{"compound": "Zr₅HfN₆", "space_group": "P6̄2m", "method": "TM", "density of states within about 0.4 eV of the Fermi level [states/eV per atom]": 0.583}
{"compound": "GaPdCa", "space_group": "P2₁/c", "system": "+3% isotropic strain within the (100) plane", "method": "r2SCAN+D3(BJ)-ATM", "density of states within about 0.4 eV of the Fermi level [states/eV per atom]": 0.378, "energy relative to the unstrained cell [meV/atom]": 8.742, "mean in-plane stress, positive in tension [GPa]": 2.153}
{"compound": "Ti₂Si₂O₇", "space_group": "C2/m", "system": "in the unit cell of Sc₂Si₂O₇", "method": "vdW-DF-cx", "density of states within about 0.4 eV of the Fermi level [states/eV per atom]": 0.495, "spin polarisation near the Fermi level [%]": 95.72, "largest spin moment on one atom [μB]": 0.933}
{"compound": "indium antimonide (InSb)", "space_group": "Pmna", "method": "v2-sregTM", "density of states within about 0.4 eV of the Fermi level [states/eV per atom]": 0.523}
{"compound": "IrGa₆TeSe", "space_group": "P6̄2c", "method": "BEEF-vdW", "remark": "doubtful", "density of states within about 0.4 eV of the Fermi level [states/eV per atom]": 0.318}
{"compound": "Au₅Ag₅Pt₂", "space_group": "Pmmm", "method": "LDA", "density of states within about 0.4 eV of the Fermi level [states/eV per atom]": 0.393}
{"compound": "Mg2Sc2Pd3Pt9", "space_group": "Cm", "system": "Cm order with 33% unlike pairs", "method": "BEEF-vdW", "density of states within about 0.4 eV of the Fermi level [states/eV per atom]": 0.775}
{"compound": "CZTS (Cu₂ZnSnS₄)", "space_group": "Ama2", "method": "LDA", "density of states within about 0.4 eV of the Fermi level [states/eV per atom]": 0.295, "energy relative to the I-42m order [meV/atom]": 81.70}
{"compound": "Sc3IrRhSn", "space_group": "I4/mmm", "method": "GAM", "density of states within about 0.4 eV of the Fermi level [states/eV per atom]": 0.590}
{"compound": "W₃NbSSe₇", "space_group": "P3m1", "system": "at a pressure of 1.5 GPa", "method": "GFN1-xTB (tight binding)", "density of states within about 0.4 eV of the Fermi level [states/eV per atom]": 0.333}
{"compound": "Li₈AuCu", "space_group": "I4₁/a", "system": "+0.5% isotropic strain within the (001) plane", "method": "GGA-PBEsol", "density of states within about 0.4 eV of the Fermi level [states/eV per atom]": 0.371, "energy relative to the unstrained cell [meV/atom]": 0.098, "mean in-plane stress, positive in tension [GPa]": 0.164}
{"compound": "RhMn₅", "space_group": "Cmmm", "method": "GGA-PBEsol", "density of states within about 0.4 eV of the Fermi level [states/eV per atom]": 1.104, "shear modulus (Hill average) [GPa]": 126.7, "Young's modulus (Hill average) [GPa]": 307.7, "highest zone-centre vibration of the computed cell [cm⁻¹]": 288.0, "largest spin moment on one atom [μB]": 2.397, "Poisson's ratio (Hill average)": 0.214}
{"compound": "iron antimonate (FeSbO₄)", "space_group": "I4₁md", "method": "TPSS", "density of states within about 0.4 eV of the Fermi level [states/eV per atom]": 0.288, "spin polarisation near the Fermi level [%]": -28.45, "largest spin moment on one atom [μB]": 2.699}
{"compound": "CdZn₄Lu₆Si", "space_group": "Cmmm", "system": "in the unit cell of Sc₆Zn₄CdSi", "method": "r²SCAN", "density of states within about 0.4 eV of the Fermi level [states/eV per atom]": 0.545, "shear modulus (Hill average) [GPa]": 53.58, "Young's modulus (Hill average) [GPa]": 139.3, "Poisson's ratio (Hill average)": 0.300, "longitudinal speed of sound in a polycrystal [km/s]": 4.191, "transverse speed of sound in a polycrystal [km/s]": 2.241}
{"compound": "TiSnSe₄", "space_group": "P4̄2c", "method": "revTPSS", "density of states within about 0.4 eV of the Fermi level [states/eV per atom]": 0.204}
{"compound": "Ta₃O₈", "space_group": "Pmma", "system": "uniaxially strained by +1.5% along [010]", "method": "vdW-DF3-opt2", "density of states within about 0.4 eV of the Fermi level [states/eV per atom]": 0.431}
{"compound": "NbCa₂O₃", "space_group": "C2/m", "method": "GGA-PBEsol", "remark": "doubtful: it relaxed to a cell whose proportions differ from the given one's by over 8%", "density of states within about 0.4 eV of the Fermi level [states/eV per atom]": 0.407}
{"compound": "PuGe₃", "space_group": "P4/mmm", "method": "PBEsol+SOC", "density of states within about 0.4 eV of the Fermi level [states/eV per atom]": 1.054, "largest spin moment on one atom [μB]": 4.259, "largest orbital moment on one atom, in size [μB]": 1.799}
{"compound": "WLi₂F₆", "space_group": "P312", "method": "OFR2", "remark": "doubtful: the average over energy may be far from the value at the Fermi level itself, and can even change the other way", "density of states within about 0.4 eV of the Fermi level [states/eV per atom]": 0.860}
{"compound": "RuKO₃", "space_group": "Pm3̄m", "method": "mBEEF", "density of states within about 0.4 eV of the Fermi level [states/eV per atom]": 0.732}
{"compound": "ordered Mg₀.₅Cd₀.₅B₂", "space_group": "Cm", "method": "r²SCAN", "density of states within about 0.4 eV of the Fermi level [states/eV per atom]": 0.203, "energy relative to the Pmmm order [meV/atom]": -2.833}
{"compound": "MnGa₄CuSe₈", "space_group": "R3m", "system": "in the unit cell of CuIn₄MnSe₈", "method": "HSE", "density of states within about 0.4 eV of the Fermi level [states/eV per atom]": 0.157, "spin polarisation near the Fermi level [%]": 89.72, "largest spin moment on one atom [μB]": 4.463}
{"compound": "AuAgPd6In4", "space_group": "P3m1", "method": "r²SCAN", "density of states within about 0.4 eV of the Fermi level [states/eV per atom]": 0.342}
{"compound": "4Ha-tantalum diselenide", "system": "strained +1.8% in shear between [11̄00] and [0001]", "method": "rev-vdW-DF2", "density of states within about 0.4 eV of the Fermi level [states/eV per atom]": 0.679, "energy relative to the unstrained cell [meV/atom]": 0.276, "shear stress [GPa]": 0.229}